r2SCAN+rVV10 predicts that the etch step (*N)2(*NH)SiF + HCl(g) → (*N)(*NH)SiClF + *NH (HCl breaking the Si-N back bond (to *N)) on amorphous Si3N4 with 4.3 F and 4.3 NH per nm² (at the Si that starts bonded to F at 1.59, N at 1.69, N at 1.80 and N at 1.84 Å, whose 1.80 Å bond breaks, 1.16 nm² cell) (remark: one patch of a glass that a learned potential made; one site of one small amorphous model; the surface is metastable, as it has a lower form) has a Si-Cl distance at the transition state (a bond that the reaction forms) of 2.61 Å, a N-H distance at the transition state (a bond that the reaction forms) of 1.08 Å, a chlorine–hydrogen separation in the transition state for the bond that breaks of 1.93 Å and a silicon–nitrogen separation in the transition state for the bond that breaks of 2.06 Å.